First-principles data

| Formula | Symmetry | Case | Method | Gd isomer shift relative to the SmPd3 source [mm/s] | Gd Mössbauer quadrupole coupling constant e²qQ [mm/s] | zz component of the Gd electric-field-gradient tensor in its principal axis system [×10²¹ V/m²] | η of the EFG at Gd |
|---|---|---|---|---|---|---|---|
| RbGdTe4 | P4/nbm | 155Gd Mössbauer spectrum | r2SCAN+rVV10 | 0.61 | 1.55 | 3.53 | 0.01 |
| pyrochlore Pb2Gd2O7 | - | 155Gd Mössbauer spectrum | r²SCAN | 0.59 | -6.07 | -13.8 | 0.00 |